| compound | symmetry | case | method | net magnetization [μ_B/atom] |
|---|---|---|---|---|
| trigonal F6LiRu | #149 | +1% (11-20) biaxial strain | PBEsol | 0.38 |
| tetragonal Ag3MnS4 | #121 | - | LDA | 0.23 |
| tetragonal AsMnOSc | #129 | - | rVV10 | 0.39 |
| cubic Li7Ni | #225 | at the lattice parameters of NiAg7 | r2SCAN | 0.01 |